First-principles data

[PW91] Br1 Na1 (Pm-3m, no. 221): m_e* = 0.29 m_e
[LAK] NbMoCN (P3m1), +1.5% uniaxial strain along [0001]: DOS within ~0.2 eV of E_F = 0.269 states/eV per atom, mean magnitude of the group velocity on the Fermi surface = 3.659 10⁵ m/s
[MACE-MPA-0 (machine-learned potential)] Ge1 Hf1 O4 (P-4m2, no. 115): lowest optical phonon frequency at Γ (imaginary shown as negative) = 36.61 1/cm
[MACE-MPA-0 (machine-learned potential)] In1 O3 Y1 (R3c, no. 161): second-order elastic constant C44 = 59.19 GPa, Voigt-Reuss-Hill Poisson ratio ν_VRH = 0.325, polycrystalline P-wave velocity = 6.120 km/s, isotropic aggregate V_S = 3.114 km/s, θ_D from the mean sound velocity = 429.9 K
[PET-MAD-S 1.6 (machine-learned potential)] Al1 Ga1 N3 Y1 (Imm2, no. 44), at p = 4 GPa: mean atomic volume = 11 Å³/atom
[EAM (force field)] Co2 Fe1 Pt2 (I4/mmm, no. 139) (remark: doubtful: it relaxed to a cell whose proportions differ from the given one's by over 8%): lowest optical phonon frequency at Γ (imaginary shown as negative) = 89.83 1/cm
[revPBE] B4 Nb2 Sc1 V1 (P1, no. 1): theoretical electronic band gap = 0.0 eV
[PBE] Cu1 O1 (P4_2/mmc, no. 131), uniaxially strained by +1% along [110]: DOS within ~0.2 eV of E_F = 0.563 states/eV per atom, mean magnitude of the group velocity on the Fermi surface = 2.916 10⁵ m/s, strain-induced change in total energy = 0.098 meV atom⁻¹, applied uniaxial stress (σ > 0 for tension) = 0.301 GPa
[PBEsol] K1 O2 Sb1 (C2/c, no. 15): average K-site bond length (6 nearest neighbors) = 2.831 Å
[PBEsol] O5 V1 W1 (Pmn2_1, no. 31), FM state: magnetic moment = 0.1 μB/atom
[PBEsol] Al4 In1 P5 (R3m, no. 160): m_e* = 0.33 m_e
[PBE] H1 O2 Y1 (Pmn2_1, no. 31): theoretical electronic band gap = 4.8 eV
[rev-vdW-DF2] Al1 As2 Co1 O6 (Pmm2, no. 25) (remark: doubtful): hole effective mass (harmonic mean over directions) = 1.482 m_e
[optB88-vdW] Al1 Cs1 Se1 Te1 (Fmmm, no. 69), uniaxial ε_[010] = +3%, ε_⊥ = 0: strain-induced change in total energy = 2.861 meV atom⁻¹, applied uniaxial stress (σ > 0 for tension) = 0.851 GPa
[LDA] In1 N2 Sc1 (P4/mmm, no. 123), uniaxially strained by -1% along [110] (remark: doubtful): hole effective mass (harmonic mean over directions) = 0.491 m_e
[PBE] Cd1 Pb1 Se2 (P3m1, no. 156): m_e* = 0.34 m_e